According to r2SCAN with a full core hole, the mean spectrum of 8 random O atoms in InGaZnO4 (amorphous) (defect-free, quenched sample 3, 1 eV broadening, energy scale calibrated to ZnO's measured peak) (remark: not checked against measurements; a learned potential made the glass) has a maximum cross-section σ_max of the 1st of 2 O K-edge absorption peaks of 0.99 Mb and an O K-edge XAS peak cross-section (peak 2 of 2) of 0.79 Mb.
At the r2SCAN on r2SCAN+rVV10 geometries level, a surface Si atom (bonded to 3 Si, and to N of the adsorbate; 0.2 Å below the adsorbate-free surface's top heavy atom) beside intact adsorbed Sn(NMe2)4 on adsorbate-free Si(100) with buckled Si-Si dimers in a p(2×2) arrangement (coverage 0.85 per nm²) (remark: at best metastable, as a reacted form is lower) shows an initial-state Bader charge of Si (no core hole) of 0.38 e and a Bader charge of Si with the core hole (hole charge included) of -0.48 e.
At the HSE06 on r2SCAN geometries level, In_i in amorphous Si2N2O (charge +1, mean over cells) (remark: not checked against measurements; a learned potential made the glass; a lower path may be missing) shows a barrier to diffuse 10 Å from its lowest-energy site of 4.42 eV.
According to HSE06 (relaxed in HSE06), the N_O defect in a-In-Zn-O (In/Zn = 5/1) (at an O site originally bonded to In at 2.04 Å, In at 2.11 Å, In at 2.15 Å) (remark: a learned potential made the glass; not checked against measurements, and a related check on crystals missed; the RPA puts such levels lower in energy; one site in one model) has a trap depth Ec − Et (+1/−1) of 0.60 eV.
According to transition-state theory on rev-vdW-DF2//r2SCAN+rVV10, the reaction [C6H4N3]* + Mo(CO)6 → [C6H4N3]Mo(CO)5* + CO at a full inhibitor layer of benzotriazole (bound by benzotriazole + NH2* → C6H4N3* + NH3; 3.4 per nm²), less one molecule per cell, on amorphous Si3N4 film surface with NH2 and NH site densities of 4.3 and 4.3 nm⁻², respectively (1.16 nm² cell, gas at 10 Pa) (remark: not checked against measurements; an unconfirmed saddle; its edge-sharing tetrahedra may be unusually reactive; one patch of a glass that a learned potential made; the separated products may be too high; the slab has a lower form; with estimated vibrations) has a log₁₀ of the net reaction rate per surface site (s⁻¹) at 150 °C, side reactions ignored of -10.8, a log₁₀ of the net reaction rate per surface site (s⁻¹) at 250 °C, side reactions ignored of -8.7 and a log₁₀ of the net reaction rate per surface site (s⁻¹) at 350 °C, side reactions ignored of -7.3.
According to optB88-vdW//r2SCAN+rVV10, the reaction C2H5O* + H2 → EtOH + H* at a full inhibitor layer of ethanol (bound by EtOH → C2H5O* + ½ H2; 5.7 per nm²) on bare ruthenium(0001) (1.57 nm² cell) (remark: r2SCAN+rVV10 missed its lab check on layers' densities and losses; a barrierless path may exist; a higher saddle may lie on the way) has a transition-state level, with the zero of energy at the separated reactants of 0.27 eV and a maximum barrier from a local minimum on the reaction path of 1.11 eV.
According to r2SCAN+rVV10, a 3-atom Co cluster on α-cristobalite SiO2(101) with 4.9 Si-CH3 per nm² (lowest flat-lying form) (remark: an atom lies within the surface; the flat form isn't level) has a shortest Co-Co bond length in the cluster of 2.27 Å, a closest contact with a surface H atom of 1.75 Å, a net Bader charge of the cluster of 0.30 e, a sum of the Hirshfeld spin moments of the cluster atoms of 5.2 μB and an E_adh, frozen free-cluster reference (positive = bound) of 0.85 eV.
According to transition-state theory on HSE06-D3(BJ)//r2SCAN+rVV10, the reaction O-H* + Ru(tmm)(CO)3 → O-Ru(CO)3(tmm·H)* (Ru(tmm)(CO)3 = tricarbonyl(trimethylenemethane)ruthenium) at a full inhibitor layer of trimethoxy(propyl)silane (bound by Si(nPr)(OMe)3 + H* → SiC5H13O2* + CH4O; 2.0 per nm²) on amorphous WO3 with 4.1 × 10¹⁴ OH/cm² (model of W native oxide) (1.46 nm² cell, gas at 10 Pa) (remark: not checked against measurements; a structure isn't fully relaxed; an upper limit; from a constrained structure, not a true saddle; one patch of a glass that a learned potential made; other bonds change too; the true top may be higher; with estimated vibrations) has an Arrhenius activation energy for reaction from the adsorbed state (250 °C) of 1.24 eV, a log10(k/s⁻¹) from the adsorbed state at 250 °C of 1.1 and a log10 of the reaction probability per surface collision at 250 °C of -11.9.
At the r2SCAN level, F-43m InP containing 7.3×10²⁰ cm⁻³ of Ge_P defects (3.7% of P sites) (periodic array of neutral dopants, at the undoped r2SCAN+rVV10 lattice, no spin-orbit coupling) (remark: the same calculation in HSE06 missed its lab check; the mass is rough, as the band is strongly mixed) shows a hole conductivity effective mass of 0.528 m0 and a bare free-carrier plasmon energy of 1.38 eV.
At the r2SCAN level, an O atom (neighbours Ga at 1.97 Å (which has 5 O), Zn at 1.97 Å (4 O), In at 2.07 Å (4 O), In at 2.56 Å (4 O); 2.75 Å from the defect) at an O vacancy (charge +1; the missing O was bonded to 3 In and 1 Zn; nearest metals Zn at 1.9 Å, In at 2.0 Å, In at 2.4 Å, In at 2.7 Å and Zn at 3.5 Å) in amorphous InGaZnO_x (In/Ga/Zn molar ratio 2/1/1) (remark: a learned potential made the glass; this form is never the stable one in HSE06) shows a s-like net spin within the atom's PAW radius of 0.005 electrons and a p component of the local spin magnetization in the PAW sphere of 0.067 electrons.
According to ωB97M(2)//PBE0-D3(BJ), the gas-phase reaction BEt3 → BHEt2 + C2H4 (remark: not checked against measurements) has a molar enthalpy of reaction, Δ_rH_m, at 298 K of 138.8 kJ mol⁻¹.
According to RPBE, diffusion of C in bulk bcc W (remark: the same calculation in r2SCAN missed its lab check) has a migration barrier of the interstitial C of 1.48 eV.